Computed values

Task: estimate the HSE result for the RuIr (11-20) surface (P-6m2) (5.4 Å film).
Answer: computed band gap E<sub>g</sub> 0.00 eV

Task: estimate the HISS result for the (100) surface of Be2SnSiP4 (I-4) (5.2 Å film).
Answer: computed band gap E<sub>g</sub> 0.89 eV

Q: What does B3PW91 give for Cd<sub>3</sub>Hg<sub>3</sub>S<sub>2</sub>Se<sub>4</sub> (P1)?
A: The computed band gap E<sub>g</sub> is 1.11 eV.

Q: What does optPBE-vdW give for Ti<sub>2</sub>VTa<sub>3</sub>Ge<sub>3</sub> (Amm2)?
A: The computed band gap E<sub>g</sub> is 0.00 eV.

Q: What does r²SCAN give for La<sub>3</sub>Fe<sub>2</sub>B<sub>2</sub>N<sub>3</sub> (I4/mmm)?
A: The computed band gap E<sub>g</sub> is 0.00 eV.

Q: What does r²SCAN+D3(BJ)-ATM give for K<sub>2</sub>VBr<sub>6</sub> (Fm-3m) (remark: doubtful: the run may have ended in a false, metastable or unconverged electronic or spin state)?
A: The computed band gap E<sub>g</sub> is 0.00 eV.

Task: estimate the AM05 result for In<sub>3</sub>Al<sub>2</sub>P<sub>4</sub>As (Imm2).
Answer: computed band gap E<sub>g</sub> 1.25 eV

Task: estimate the HISS result for the (100) surface of Sr2CoTcO6 (I4/m) (5.5 Å film) (remark: not the ground state).
Answer: computed band gap E<sub>g</sub> 2.24 eV

Task: estimate the r²SCAN+SOC result for the (11-20) surface of Ta2Nb2CN3 (P-3m1) (6.1 Å film).
Answer: computed band gap E<sub>g</sub> 0.00 eV

Task: estimate the HSE result for the (11-20) surface of BaLa2Co (P-3m1) (10.1 Å film).
Answer: computed band gap E<sub>g</sub> 0.00 eV

Q: What does HSE06@PBE give for Mg<sub>6</sub>SiCTe<sub>2</sub> (Fm-3m)?
A: The computed band gap E<sub>g</sub> is 1.33 eV.

Q: What does GGA-PBEsol give for the LaYAgCu (110) surface (F-43m) (5.1 Å film)?
A: The computed band gap E<sub>g</sub> is 0.00 eV.